Calculated properties

With HSE06, we obtain for triclinic As2 Be2 Ge1 P2 Si1 [P1] a volume per atom of 18.0 Å^3/atom.